Relaxed structures from a DFT study of Ru on Y's site in YAl3N4 (Cm)

They can include metastable forms and reference structures, such as a clean host or a free molecule. Learned potentials proposed many of the starting structures, and made any amorphous part.

A periodic cell (Al27N36RuY8, charge -1), relaxed in DD-RSH-CAM with forces of up to 0.12 eV/Å left:
72
Lattice="0 -9.8123 0 9.1326 0 5.0285 -8.6343 -4.9061 5.0669" pbc="T T T"
Y 0.04 -6.729 0.039
Y 0.04 -3.08 0.04
N 0.147 -4.906 1.229
N 0.169 -8.408 1.407
N 0.17 -1.404 1.41
Al 1.826 -4.904 2.046
Al 1.859 -8.264 2.107
Al 1.86 -1.545 2.107
Al -1.288 -4.907 2.403
Al -1.317 -11.365 2.457
Al -1.317 -8.26 2.457
N -1.176 -6.561 3.391
N 4.736 -4.908 3.439
N -1.176 -3.252 3.391
N 4.779 -8.201 3.454
N 4.779 -1.615 3.452
N -1.241 -9.813 3.556
N 1.294 -4.903 3.924
N 1.338 -11.431 3.997
N -4.646 -9.808 3.983
N 1.338 -8.189 3.996
N -4.644 -6.523 3.981
N -4.644 -3.282 3.981
Al 6.415 -8.203 4.446
Al 0.423 -6.556 4.444
Al 0.423 -3.251 4.445
Al 6.416 -1.604 4.446
Al -5.535 -11.456 4.476
Al 0.411 -9.81 4.515
Al -5.535 -8.162 4.476
Al -5.602 -4.903 4.507
Al 6.374 -4.904 4.463
Y -2.677 -6.541 5.02
Y 3.214 -4.906 5.035
Y -2.676 -3.272 5.02
Y -2.746 -9.813 5.113
Y 3.271 -8.177 5.062
Y 3.272 -1.632 5.061
N -2.561 -11.478 6.407
N 3.354 -9.811 6.404
N -2.561 -8.148 6.406
N 3.349 -6.526 6.397
N -2.523 -4.907 6.359
N 3.348 -3.283 6.397
N -5.833 -11.471 6.535
N 0.102 -9.81 6.541
N 6.028 -8.187 6.514
N -5.833 -8.15 6.536
N 0.107 -6.554 6.467
N 6.029 -4.903 6.509
N 0.108 -3.255 6.467
N 6.028 -1.62 6.512
N -5.724 -4.904 6.568
Al 5.059 -9.809 7.144
Al 5.057 -6.528 7.135
Al -0.801 -4.904 7.112
Al 5.056 -3.279 7.135
Al -0.851 -11.451 7.151
Al -0.851 -8.171 7.151
Al -4.022 -11.474 7.532
Al 1.87 -9.813 7.527
Al -4.021 -8.154 7.532
Al 1.837 -6.535 7.498
Al -3.982 -4.908 7.502
Al 1.836 -3.277 7.498
N 1.991 -11.454 8.487
N 1.991 -8.171 8.487
N 1.873 -4.905 8.466
N -1.29 -4.903 8.938
N -1.384 -11.447 9.026
N -1.385 -8.173 9.026
Ru 0.479 -4.909 10.025

A periodic cell (Al27N36RuY8, charge -1), relaxed in DD-RSH-CAM:
72
Lattice="0 -9.8123 0 9.1326 0 5.0285 -8.6343 -4.9061 5.0669" pbc="T T T"
Y 0.041 -6.694 0.023
Y 0.029 -3.114 0.021
N 0.15 -4.904 1.249
N 0.181 -8.355 1.378
N 0.142 -1.451 1.383
Al 1.859 -8.246 2.096
Al 1.833 -4.903 2.051
Al 1.841 -1.556 2.095
Al -1.3 -8.247 2.449
Al -1.289 -4.906 2.412
Al -1.321 -11.385 2.457
N 4.769 -8.199 3.449
N -1.177 -6.557 3.401
N 4.733 -4.913 3.44
N -1.184 -3.26 3.41
N -1.231 -9.812 3.534
N 4.761 -1.631 3.454
N 1.298 -4.903 3.933
N 1.32 -11.434 3.985
N -4.637 -9.803 3.979
N 1.331 -8.188 3.989
N -4.636 -6.519 3.982
N -4.632 -3.274 3.982
Al 0.422 -6.552 4.449
Al -5.524 -11.448 4.479
Al 0.409 -9.809 4.506
Al -5.527 -8.161 4.481
Al 6.4 -8.209 4.455
Al -5.578 -4.894 4.507
Al 6.366 -4.911 4.462
Al 0.418 -3.258 4.451
Al 6.392 -1.621 4.456
Y -2.676 -6.545 5.026
Y 3.219 -4.899 5.04
Y -2.678 -3.274 5.036
Y 3.254 -11.44 5.054
Y -2.734 -9.814 5.098
Y 3.264 -8.168 5.057
N -2.556 -11.47 6.406
N 3.357 -9.804 6.395
N -2.562 -8.157 6.404
N 3.353 -6.523 6.398
N -2.53 -4.914 6.371
N 3.353 -3.272 6.393
N -5.821 -11.464 6.534
N 0.107 -9.81 6.537
N -5.832 -8.153 6.533
N 6.033 -8.184 6.515
N 0.11 -6.551 6.485
N 6.03 -4.903 6.51
N 0.109 -3.261 6.488
N 6.027 -1.625 6.517
N -5.736 -4.906 6.565
Al 5.063 -9.808 7.138
Al 5.062 -6.531 7.135
Al -0.817 -4.913 7.137
Al 5.06 -3.271 7.135
Al -0.85 -11.45 7.154
Al -0.854 -8.174 7.153
Al -4.021 -11.469 7.528
Al 1.881 -9.805 7.523
Al -4.028 -8.163 7.529
Al 1.852 -6.529 7.511
Al -3.991 -4.917 7.509
Al 1.855 -3.267 7.506
N 2.008 -11.443 8.482
N 2.004 -8.168 8.486
N 1.928 -4.886 8.476
N -1.394 -11.455 9.025
N -1.4 -8.18 9.023
N -1.342 -4.931 8.966
Ru 0.487 -4.922 9.987

A periodic cell (Al27N36RuY8, charge -1, net moment 4 μB), relaxed in DD-RSH-CAM with forces of up to 0.13 eV/Å left:
72
Lattice="0 -9.8123 0 9.1326 0 5.0285 -8.6343 -4.9061 5.0669" pbc="T T T"
N 0.142 -4.902 1.27
N 0.16 -1.531 1.347
N 0.169 -8.27 1.359
Al 1.859 -8.223 2.076
Al 1.831 -4.904 2.055
Al 1.85 -1.583 2.07
Al -1.317 -8.213 2.433
Al -1.308 -4.901 2.418
Al -1.316 -1.59 2.43
N 4.729 -8.174 3.442
N -1.202 -6.544 3.414
N 4.717 -4.907 3.43
N -1.199 -3.258 3.415
N 4.725 -1.64 3.441
N -1.223 -9.807 3.482
N 1.29 -4.906 3.936
N -4.633 -9.812 3.966
N 1.308 -8.182 3.968
N -4.639 -6.536 3.976
N -4.641 -3.273 3.977
N 1.302 -1.626 3.962
Al 6.36 -8.191 4.448
Al 0.402 -6.548 4.447
Al 6.343 -4.905 4.448
Al 0.405 -3.263 4.446
Al 6.353 -1.627 4.45
Al -5.527 -11.449 4.473
Al 0.403 -9.81 4.472
Al -5.526 -8.174 4.471
Al -5.584 -4.906 4.508
Ru 9.023 -9.789 4.991
Y 3.232 -8.175 5.047
Y -2.698 -6.545 5.032
Y 3.211 -4.901 5.034
Y -2.699 -3.275 5.031
Y 3.226 -1.645 5.045
Y -8.616 -11.544 5.064
Y -2.721 -9.814 5.064
Y -8.613 -8.076 5.063
N -2.565 -11.462 6.386
N 3.352 -9.815 6.376
N -2.568 -8.17 6.388
N 3.348 -6.53 6.381
N -2.551 -4.91 6.368
N 3.345 -3.28 6.386
N -5.821 -11.454 6.523
N 0.098 -9.813 6.516
N -5.823 -8.17 6.519
N 6.019 -8.177 6.505
N 0.102 -6.545 6.499
N 6.02 -4.905 6.502
N 0.101 -3.269 6.499
N 6.017 -1.632 6.505
N -5.753 -4.906 6.56
Al -0.862 -11.455 7.14
Al 5.056 -9.811 7.123
Al -0.863 -8.173 7.139
Al 5.05 -6.535 7.13
Al -0.847 -4.91 7.14
Al 5.05 -3.273 7.132
Al -4.034 -11.456 7.51
Al 1.879 -9.812 7.504
Al -4.038 -8.169 7.511
Al 1.871 -6.524 7.52
Al -4.005 -4.907 7.513
Al 1.866 -3.289 7.524
N 2.002 -11.443 8.479
N 2.003 -8.18 8.476
N 1.965 -4.909 8.494
N -1.413 -11.446 9.009
N -1.412 -8.178 9.01
N -1.449 -4.913 8.964

A periodic cell (Al27N36RuY8, charge +1, net moment 2 μB), relaxed in DD-RSH-CAM:
72
Lattice="0 -9.8123 0 9.1326 0 5.0285 -8.6343 -4.9061 5.0669" pbc="T T T"
Y 0.021 -6.634 0.02
Y 0.022 -3.177 0.021
N 0.112 -8.433 1.299
N 0.142 -4.906 1.265
N 0.112 -1.376 1.3
Al 1.865 -8.237 2.078
Al 1.834 -4.905 2.063
Al 1.865 -1.572 2.078
Al -1.378 -11.385 2.444
Al -1.378 -8.239 2.444
Al -1.328 -4.906 2.401
N -1.192 -6.567 3.372
N 4.719 -4.907 3.426
N -1.192 -3.244 3.372
N -1.243 -9.812 3.485
N 4.775 -8.204 3.461
N 4.774 -1.61 3.459
N 1.306 -8.189 3.925
N 1.286 -4.904 3.926
N 1.306 -1.62 3.926
N -4.655 -9.809 3.972
N -4.648 -6.519 3.983
N -4.648 -3.289 3.983
Al 0.413 -6.551 4.42
Al 0.412 -3.257 4.421
Al -5.538 -11.453 4.473
Al 0.394 -9.811 4.471
Al -5.539 -8.167 4.474
Al 6.382 -8.162 4.482
Al -5.544 -4.904 4.52
Al 6.342 -4.905 4.453
Al 6.382 -1.646 4.481
Y 3.233 -8.168 5.043
Y -2.677 -6.532 5.035
Y 3.206 -4.907 5.033
Y -2.677 -3.282 5.035
Y 3.234 -1.643 5.042
Y -2.739 -9.815 5.081
N -2.572 -11.474 6.388
N 3.328 -9.812 6.374
N -2.572 -8.154 6.388
N 3.323 -6.526 6.403
N -2.508 -4.906 6.414
N 3.323 -3.286 6.403
N -5.858 -11.477 6.525
N 0.092 -9.811 6.505
N 6.007 -8.181 6.5
N -5.859 -8.145 6.526
N 0.108 -6.554 6.478
N -5.768 -4.904 6.539
N 6.009 -4.904 6.497
N 0.109 -3.257 6.479
N 6.007 -1.627 6.498
Al -0.864 -11.444 7.134
Al 5.026 -9.81 7.13
Al -0.864 -8.179 7.134
Al 5.038 -6.524 7.132
Al -0.785 -4.905 7.117
Al 5.037 -3.284 7.132
Al -4.025 -11.47 7.523
Al 1.857 -9.813 7.499
Al -4.025 -8.157 7.523
Al 1.829 -6.572 7.484
Al -3.996 -4.907 7.512
Al 1.829 -3.242 7.486
N 1.972 -11.445 8.491
N 1.971 -8.181 8.491
N 1.833 -4.907 8.54
N -1.389 -11.441 9.018
N -1.389 -8.179 9.019
N -1.188 -4.903 9.061
Ru 0.554 -4.907 10.058

A periodic cell (Al27N36RuY8, charge +1), relaxed in DD-RSH-CAM:
72
Lattice="0 -9.8123 0 9.1326 0 5.0285 -8.6343 -4.9061 5.0669" pbc="T T T"
N 0.129 -8.398 1.24
N 0.13 -1.415 1.24
N 0.144 -4.906 1.283
Al 1.871 -8.235 2.061
Al 1.84 -4.905 2.064
Al 1.871 -1.574 2.061
Al -1.365 -11.388 2.425
Al -1.366 -8.237 2.423
Al -1.331 -4.906 2.404
N -1.189 -6.573 3.368
N 4.714 -4.906 3.426
N -1.189 -3.24 3.368
N -1.237 -9.812 3.465
N 4.763 -8.196 3.463
N 4.761 -1.617 3.463
N 1.299 -8.186 3.909
N 1.288 -4.904 3.931
N 1.297 -1.623 3.908
N -4.648 -9.809 3.967
N -4.639 -6.52 3.992
N -4.64 -3.287 3.991
Al 0.412 -6.549 4.416
Al 0.411 -3.26 4.416
Al -5.53 -11.451 4.478
Al 0.392 -9.81 4.454
Al -5.53 -8.169 4.478
Al 6.364 -8.158 4.49
Al -5.533 -4.904 4.545
Al 6.332 -4.904 4.452
Al 6.363 -1.65 4.49
Y 3.222 -8.162 5.042
Y -2.669 -6.532 5.036
Y 3.208 -4.907 5.038
Y -2.67 -3.28 5.036
Y 3.219 -1.651 5.042
Y -8.617 -11.508 5.07
Y -2.728 -9.813 5.066
Y -8.618 -8.116 5.069
N -2.57 -11.468 6.384
N 3.33 -9.813 6.364
N -2.571 -8.157 6.384
N 3.316 -6.52 6.417
N -2.506 -4.906 6.423
N 3.317 -3.292 6.417
N -5.85 -11.472 6.523
N 0.095 -9.811 6.5
N 6.006 -8.177 6.5
N -5.851 -8.15 6.523
N 0.113 -6.548 6.493
N 6.006 -4.904 6.5
N 0.114 -3.262 6.494
N 6.007 -1.632 6.5
N -5.753 -4.904 6.55
Al -0.865 -11.444 7.133
Al 5.028 -9.811 7.125
Al -0.865 -8.178 7.133
Al 5.037 -6.524 7.141
Al -0.791 -4.905 7.133
Al 5.037 -3.284 7.141
Al 1.833 -13.053 7.509
Al -4.024 -11.465 7.52
Al 1.863 -9.813 7.497
Al -4.025 -8.16 7.52
Al 1.833 -6.572 7.508
Al -3.996 -4.907 7.521
N 1.984 -11.439 8.49
N 1.985 -8.186 8.489
N 1.849 -4.906 8.633
N -1.402 -11.439 9.015
N -1.403 -8.18 9.015
N -1.234 -4.903 9.085
Ru 0.502 -4.908 10.051

A periodic cell (Al27N36RuY8, charge +3), relaxed in DD-RSH-CAM:
72
Lattice="0 -9.8123 0 9.1326 0 5.0285 -8.6343 -4.9061 5.0669" pbc="T T T"
N 0.117 -8.482 1.197
N 0.116 -1.344 1.2
N 0.138 -4.915 1.281
Al 1.955 -8.226 2.066
Al 1.842 -4.913 2.063
Al 1.956 -1.6 2.068
Al -1.436 -11.415 2.421
Al -1.436 -8.225 2.42
Al -1.355 -4.915 2.391
N -1.2 -6.589 3.35
N -1.197 -3.238 3.349
N -1.202 -9.82 3.385
N 4.714 -4.916 3.43
N 4.773 -8.198 3.468
N 4.771 -1.634 3.467
N 1.305 -8.193 3.861
N 1.283 -4.913 3.917
N 1.307 -1.633 3.863
N -4.625 -9.819 3.968
N -4.656 -6.52 4.001
N -4.655 -3.307 4.002
N 7.458 -9.819 4.127
Al 0.414 -9.82 4.42
Al 0.417 -6.559 4.375
Al 0.418 -3.266 4.377
Al -5.521 -11.449 4.479
Al -5.522 -8.19 4.479
Al 6.343 -8.102 4.512
Al 6.329 -4.914 4.458
Al 6.342 -1.726 4.512
Al -5.498 -4.913 4.586
Y -2.687 -9.823 5.047
Y 3.218 -8.165 5.045
Y -2.672 -6.535 5.044
Y 3.199 -4.915 5.041
Y -2.673 -3.298 5.044
Y 3.219 -1.667 5.046
Y -8.604 -11.505 5.073
Y -8.604 -8.136 5.075
N -2.567 -11.475 6.373
N 3.32 -9.822 6.356
N -2.567 -8.172 6.373
N 3.297 -6.524 6.432
N 3.297 -3.307 6.435
N -5.855 -11.478 6.511
N 0.095 -9.821 6.468
N -5.857 -8.161 6.51
N 5.987 -8.174 6.492
N 0.127 -6.563 6.499
N -2.474 -4.916 6.454
N 5.992 -4.913 6.501
N 0.127 -3.267 6.498
N 5.987 -1.654 6.49
N -5.736 -4.913 6.556
Al -0.865 -11.445 7.127
Al 5.007 -9.82 7.123
Al -0.865 -8.198 7.128
Al 5.016 -6.516 7.149
Al -0.742 -4.914 7.058
Al 5.016 -3.312 7.149
Al 1.821 -13.012 7.501
Al -4.012 -11.461 7.516
Al 1.853 -9.823 7.481
Al -4.013 -8.184 7.516
Al 1.822 -6.632 7.501
Al -3.965 -4.916 7.547
N 1.976 -11.43 8.5
N 1.974 -8.215 8.5
N 1.77 -4.916 8.712
N -1.384 -11.436 9.018
N -1.382 -8.203 9.018
Ru 0.481 -4.916 10.08

A periodic cell (Al27N36RuY8, charge -3, net moment 2 μB), relaxed in DD-RSH-CAM with forces of up to 0.16 eV/Å left:
72
Lattice="0 -9.8123 0 9.1326 0 5.0285 -8.6343 -4.9061 5.0669" pbc="T T T"
N 0.132 -4.907 1.239
N 0.115 -8.345 1.405
N 0.117 -1.465 1.405
Al 1.802 -4.906 2.062
Al 1.768 -8.295 2.174
Al 1.768 -1.515 2.175
N 2.872 -9.812 2.372
Al -1.331 -4.904 2.386
Al -1.335 -11.379 2.468
Al -1.335 -8.239 2.468
Al 4.714 -9.812 2.63
N -1.267 -6.519 3.418
N 4.745 -4.905 3.447
N -1.265 -3.286 3.418
N 4.888 -8.114 3.509
N 4.886 -1.697 3.51
N -1.3 -9.809 3.552
N -4.683 -9.808 3.935
N -4.645 -6.527 3.893
N -4.644 -3.281 3.891
N 1.263 -4.905 3.957
N 1.161 -11.481 4.055
N 1.162 -8.142 4.054
Al -5.701 -4.906 4.163
Al -5.554 -11.481 4.421
Al -5.555 -8.14 4.422
Al 0.325 -9.812 4.533
Al 6.468 -8.203 4.506
Al 0.328 -6.53 4.476
Al 6.399 -4.906 4.464
Al 0.329 -3.281 4.476
Al 6.467 -1.609 4.507
Y 3.198 -8.23 4.877
Ru -8.051 -4.899 4.877
Y 3.197 -1.581 4.881
Y 3.208 -4.907 5.044
Y -8.525 -11.65 5.076
Y -2.809 -9.813 5.087
Y -8.527 -7.975 5.079
Y -2.746 -6.514 5.052
Y -2.746 -3.302 5.052
N 3.351 -9.811 6.297
N 3.359 -6.629 6.277
N 3.355 -3.187 6.277
N -2.575 -11.463 6.386
N -2.575 -8.164 6.388
N -2.56 -4.908 6.421
N -5.831 -11.475 6.549
N 0.068 -9.812 6.535
N 6.045 -8.197 6.527
N 0.033 -6.57 6.47
N 5.996 -4.905 6.455
N 0.034 -3.244 6.472
N 6.043 -1.612 6.528
N -5.832 -8.149 6.55
Al 5.035 -9.809 7.087
Al 5.051 -6.581 7.06
Al 5.05 -3.229 7.06
Al -0.874 -11.444 7.156
Al -0.874 -8.18 7.156
Al -0.819 -4.906 7.216
Al 1.88 -9.809 7.447
Al 1.815 -6.61 7.369
Al 1.813 -3.201 7.373
Al -4.002 -11.459 7.55
Al -4.004 -8.164 7.55
N 1.93 -4.907 8.043
N 2.007 -11.422 8.403
N 2.005 -8.197 8.406
N -1.336 -11.434 9.037
N -1.335 -8.189 9.038
N -1.327 -4.907 9.037

A periodic cell (Al27N36RuY8, charge -2, net moment 1 μB), relaxed in DD-RSH-CAM with forces of up to 0.12 eV/Å left:
72
Lattice="0 -9.8123 0 9.1326 0 5.0285 -8.6343 -4.9061 5.0669" pbc="T T T"
N 0.146 -4.909 1.254
N 0.142 -8.403 1.388
N 0.151 -1.406 1.375
Al 1.827 -4.906 2.068
N 2.9 -9.809 2.16
Al 1.812 -8.283 2.172
Al 1.814 -1.523 2.172
Al -1.319 -4.907 2.399
Al -1.317 -11.366 2.456
Al -1.324 -8.257 2.463
Al 4.709 -9.813 2.596
N -1.23 -6.541 3.405
N 4.758 -4.907 3.445
N -1.225 -3.269 3.401
N 4.874 -8.135 3.512
N 4.87 -1.68 3.512
N -1.269 -9.814 3.555
N -4.656 -6.517 3.927
N -4.652 -3.287 3.924
N 1.217 -11.468 4.037
N -4.674 -9.807 3.956
N 1.218 -8.148 4.037
N 1.28 -4.904 3.951
Al -5.686 -4.902 4.212
Al -5.549 -11.472 4.447
Al -5.549 -8.148 4.449
Al 0.359 -9.809 4.536
Al 6.465 -8.209 4.503
Al 0.363 -6.537 4.47
Al 6.402 -4.905 4.47
Al 0.365 -3.27 4.47
Al 6.463 -1.598 4.502
Y 3.228 -8.211 4.938
Y 3.227 -1.602 4.944
Y -2.72 -6.517 5.049
Ru -8.062 -4.886 4.978
Y 3.227 -4.906 5.032
Y -2.717 -3.297 5.046
Y -8.538 -11.633 5.099
Y -2.782 -9.813 5.094
Y -8.545 -8.003 5.105
N 3.356 -9.81 6.34
N 3.357 -6.594 6.317
N 3.356 -3.223 6.32
N -2.564 -11.469 6.393
N -2.566 -8.158 6.394
N -2.539 -4.906 6.413
N -5.832 -11.475 6.55
N 0.084 -9.81 6.542
N 6.047 -8.191 6.537
N 0.055 -6.568 6.469
N 6.012 -4.904 6.477
N 0.058 -3.243 6.471
N 6.048 -1.615 6.535
N -5.834 -8.146 6.551
Al 5.05 -9.809 7.113
Al 5.059 -6.566 7.087
Al 5.06 -3.242 7.085
Al -0.861 -11.444 7.158
Al -0.863 -8.178 7.158
Al -0.81 -4.904 7.209
Al 1.814 -6.602 7.381
Al 1.812 -3.217 7.389
Al 1.878 -9.811 7.478
Al -3.993 -11.468 7.553
Al -3.996 -8.159 7.554
N 1.899 -4.914 8.155
N 1.999 -11.441 8.432
N 1.995 -8.182 8.439
N -1.335 -11.437 9.043
N -1.336 -8.182 9.043
N -1.292 -4.903 9.04

A periodic cell (Al27N36RuY8, charge -2, net moment 3 μB), relaxed in DD-RSH-CAM:
72
Lattice="0 -9.8123 0 9.1326 0 5.0285 -8.6343 -4.9061 5.0669" pbc="T T T"
N 0.14 -4.905 1.284
N 0.163 -8.313 1.375
N 0.166 -1.497 1.374
Al 1.826 -4.904 2.082
N 2.891 -9.811 2.174
Al 1.823 -8.26 2.171
Al 1.824 -1.549 2.171
Al -1.311 -11.388 2.45
Al -1.328 -4.906 2.423
Al -1.312 -8.233 2.451
Al 4.707 -9.813 2.598
N -1.242 -6.539 3.424
N 4.752 -4.907 3.441
N -1.24 -3.27 3.423
N -1.246 -9.811 3.518
N 4.875 -8.128 3.507
N 4.873 -1.684 3.507
N -4.659 -6.516 3.926
N -4.658 -3.29 3.924
N 1.215 -11.475 4.038
N -4.668 -9.808 3.956
N 1.215 -8.145 4.037
N 1.274 -4.904 3.966
Al -5.69 -4.904 4.201
Al -5.544 -11.472 4.452
Al 0.366 -9.81 4.523
Al 6.464 -8.202 4.5
Al -5.545 -8.148 4.453
Al 0.356 -6.537 4.481
Al 6.384 -4.904 4.466
Al 0.357 -3.271 4.481
Al 6.464 -1.606 4.5
Y 3.228 -8.216 4.93
Y 3.228 -1.595 4.934
Ru -8.114 -4.902 5.019
Y 3.226 -4.907 5.035
Y -8.557 -11.57 5.092
Y -2.76 -9.813 5.068
Y -8.559 -8.051 5.093
Y -2.734 -6.515 5.057
Y -2.734 -3.299 5.057
N 3.358 -9.811 6.338
N 3.363 -6.601 6.31
N 3.363 -3.214 6.309
N -2.566 -11.459 6.384
N -2.566 -8.167 6.385
N -2.536 -4.908 6.423
N 0.088 -9.811 6.535
N 6.053 -8.189 6.535
N 0.062 -6.566 6.482
N 6.01 -4.905 6.479
N 0.062 -3.244 6.484
N 6.052 -1.617 6.535
N -5.822 -11.464 6.551
N -5.821 -8.157 6.552
Al -0.865 -11.444 7.149
Al 5.052 -9.809 7.109
Al -0.865 -8.178 7.149
Al 5.06 -6.569 7.084
Al 5.06 -3.24 7.083
Al -0.81 -4.905 7.216
Al 1.827 -6.595 7.387
Al 1.827 -3.22 7.387
Al -3.995 -11.462 7.547
Al 1.884 -9.812 7.474
Al -3.996 -8.163 7.548
N 1.919 -4.908 8.152
N 1.999 -11.442 8.44
N 1.998 -8.183 8.442
N -1.343 -11.428 9.031
N -1.344 -8.192 9.031
N -1.307 -4.904 9.046

A periodic cell (Al27N36RuY8, charge -1, net moment 4 μB), relaxed in HSE06 with forces of up to 0.12 eV/Å left:
72
Lattice="0 -9.8123 0 9.1326 0 5.0285 -8.6343 -4.9061 5.0669" pbc="T T T"
N 0.142 -4.904 1.264
N 0.165 -1.506 1.343
N 0.168 -8.296 1.352
Al 1.864 -8.227 2.072
Al 1.834 -4.903 2.05
Al 1.86 -1.578 2.07
Al -1.325 -8.224 2.427
Al -1.312 -4.905 2.413
Al -1.323 -1.587 2.424
N 4.728 -8.177 3.442
N -1.201 -6.551 3.404
N 4.715 -4.909 3.429
N -1.198 -3.258 3.405
N 4.726 -1.641 3.442
N -1.228 -9.812 3.482
N 1.287 -4.905 3.93
N -4.635 -9.81 3.966
N 1.308 -8.182 3.961
N -4.641 -6.53 3.979
N -4.641 -3.277 3.979
N 1.304 -1.624 3.959
Al 0.404 -6.548 4.447
Al 0.407 -3.26 4.447
Al -5.526 -11.45 4.476
Al 0.402 -9.809 4.475
Al -5.526 -8.171 4.475
Al 6.361 -8.187 4.454
Al -5.586 -4.905 4.52
Al 6.343 -4.905 4.452
Al 6.358 -1.625 4.455
Ru 9.019 -9.797 4.988
Y 3.232 -8.172 5.048
Y -2.692 -6.542 5.03
Y 3.209 -4.901 5.035
Y -2.692 -3.276 5.03
Y 3.229 -1.643 5.045
Y -8.613 -11.551 5.064
Y -2.721 -9.813 5.069
Y -8.613 -8.067 5.065
N -2.566 -11.464 6.39
N 3.352 -9.814 6.38
N -2.568 -8.166 6.392
N 3.343 -6.529 6.39
N -2.544 -4.909 6.373
N 3.342 -3.281 6.393
N -5.822 -11.455 6.519
N 0.099 -9.812 6.513
N -5.824 -8.165 6.517
N 6.018 -8.175 6.502
N 0.103 -6.545 6.493
N 6.021 -4.905 6.498
N 0.103 -3.268 6.493
N 6.017 -1.633 6.502
N -5.743 -4.904 6.563
Al -0.858 -11.454 7.139
Al 5.059 -9.811 7.123
Al -0.859 -8.172 7.139
Al 5.052 -6.533 7.131
Al -0.837 -4.907 7.144
Al 5.052 -3.275 7.132
Al -4.041 -11.459 7.511
Al 1.873 -9.814 7.504
Al -4.044 -8.17 7.512
Al 1.858 -6.526 7.525
Al -4.003 -4.909 7.517
Al 1.856 -3.29 7.527
N 2.001 -11.445 8.477
N 2 -8.182 8.476
N 1.953 -4.909 8.506
N -1.413 -11.443 9.008
N -1.413 -8.178 9.009
N -1.447 -4.908 8.968

A periodic cell (Al27N36RuY8, charge -1, net moment 2 μB), relaxed in DD-RSH-CAM with forces of up to 0.15 eV/Å left:
72
Lattice="0 -9.8123 0 9.1326 0 5.0285 -8.6343 -4.9061 5.0669" pbc="T T T"
N 0.148 -4.904 1.265
N 0.181 -8.302 1.367
N 0.126 -1.499 1.366
Al 1.851 -8.227 2.087
Al 1.833 -4.903 2.053
Al 1.822 -1.57 2.086
Al -1.289 -8.231 2.447
Al -1.293 -4.906 2.422
Al -1.32 -11.398 2.454
N 4.767 -8.204 3.449
N -1.183 -6.553 3.416
N 4.726 -4.916 3.441
N -1.192 -3.264 3.424
N -1.22 -9.808 3.515
N 4.759 -1.635 3.453
N 1.298 -4.902 3.937
N 1.314 -11.434 3.978
N -4.631 -9.802 3.976
N 1.329 -8.184 3.987
N -4.633 -6.518 3.984
N -4.629 -3.272 3.985
Al -5.518 -11.445 4.482
Al 0.411 -9.807 4.499
Al -5.524 -8.162 4.483
Al 6.399 -8.204 4.462
Al 0.419 -6.548 4.452
Al -5.564 -4.893 4.509
Al 6.356 -4.913 4.459
Al 0.412 -3.26 4.454
Al 6.39 -1.633 4.459
Y 3.248 -11.44 5.05
Y -2.678 -6.541 5.035
Y 3.217 -4.896 5.043
Y -2.679 -3.283 5.048
Y -8.6 -11.58 5.076
Y -2.723 -9.816 5.087
Y 3.262 -8.163 5.055
Y -8.609 -8.044 5.074
N -2.555 -11.467 6.403
N 3.362 -9.803 6.387
N -2.562 -8.163 6.401
N 3.352 -6.519 6.402
N -2.528 -4.918 6.396
N 3.353 -3.267 6.396
N -5.808 -11.46 6.535
N 0.108 -9.811 6.533
N -5.827 -8.158 6.53
N 6.033 -8.182 6.51
N 0.113 -6.548 6.496
N 6.03 -4.903 6.511
N 0.111 -3.262 6.496
N 6.024 -1.629 6.522
N -5.757 -4.908 6.558
Al 5.066 -9.806 7.135
Al -0.854 -8.177 7.15
Al 5.063 -6.526 7.136
Al 5.061 -3.267 7.138
Al -0.85 -11.454 7.151
Al -0.811 -4.918 7.152
Al -4.02 -11.468 7.527
Al 1.888 -9.805 7.516
Al -4.028 -8.168 7.526
Al 1.858 -6.531 7.521
Al -4.007 -4.919 7.511
Al 1.86 -3.259 7.515
N 2.017 -11.435 8.482
N 2.014 -8.171 8.481
N 1.938 -4.88 8.482
N -1.402 -11.454 9.016
N -1.407 -8.189 9.016
N -1.333 -4.939 8.994
Ru 0.497 -4.923 9.954

A periodic cell (Al27N36RuY8, charge -1, net moment 4 μB), relaxed in DD-RSH-CAM with forces of up to 0.13 eV/Å left:
72
Lattice="0 -9.8123 0 9.1326 0 5.0285 -8.6343 -4.9061 5.0669" pbc="T T T"
Y 0.026 -6.665 0.015
N 0.179 -8.322 1.337
N 0.152 -4.907 1.272
N 0.155 -1.489 1.333
Al 1.849 -8.241 2.079
Al 1.838 -4.905 2.058
Al 1.835 -1.565 2.073
Al -1.284 -8.235 2.436
Al -1.292 -4.905 2.422
Al -1.294 -1.577 2.435
N -1.178 -6.555 3.411
N 4.726 -4.908 3.435
N -1.181 -3.257 3.414
N -1.22 -9.809 3.505
N 4.735 -8.179 3.453
N 4.735 -1.641 3.455
N 1.305 -4.904 3.945
N 1.309 -11.435 3.972
N -4.626 -9.809 3.981
N 1.316 -8.184 3.98
N -4.611 -6.535 3.989
N -4.614 -3.268 3.988
Al -5.516 -11.449 4.491
Al 0.408 -9.809 4.49
Al -5.513 -8.169 4.488
Al 6.353 -8.179 4.473
Al 0.421 -6.547 4.451
Al -5.529 -4.903 4.533
Al 6.353 -4.905 4.458
Al 0.419 -3.261 4.451
Al 6.351 -1.637 4.473
Y -2.666 -6.545 5.038
Y 3.229 -4.901 5.043
Y -2.67 -3.274 5.041
Y -2.715 -9.812 5.084
Y 3.24 -8.172 5.058
Y -8.601 -8.056 5.08
Y 3.233 -1.635 5.052
N -2.557 -11.465 6.401
N 3.362 -9.812 6.39
N -2.558 -8.163 6.403
N 3.364 -6.526 6.396
N -2.54 -4.91 6.385
N 3.361 -3.275 6.396
N -5.816 -11.459 6.535
N 0.107 -9.811 6.536
N -5.823 -8.162 6.53
N 6.033 -8.179 6.515
N 0.115 -6.537 6.517
N 6.033 -4.904 6.51
N 0.115 -3.271 6.517
N 6.029 -1.629 6.52
N -5.737 -4.907 6.572
Al 5.065 -9.81 7.138
Al 5.071 -6.533 7.139
Al 5.068 -3.269 7.141
Al -0.855 -11.452 7.155
Al -0.854 -8.172 7.157
Al -0.844 -4.909 7.154
Al -4.031 -11.462 7.521
Al 1.89 -9.81 7.522
Al -4.033 -8.166 7.52
Al 1.887 -6.536 7.529
Al -4 -4.91 7.525
Al 1.884 -3.272 7.527
N 2.017 -11.443 8.492
N 2.022 -8.177 8.488
N 2.027 -4.901 8.507
N -1.411 -11.446 9.02
N -1.408 -8.177 9.023
N -1.456 -4.91 8.998
Ru 0.435 -4.903 9.861
